{"formula": "hexagonal InGaO3", "sg": "P63/mmc, #194", "case": "at 3 GPa", "xc": "PBE", "hole mass (harmonic mean over directions) [m_e]": 1.528}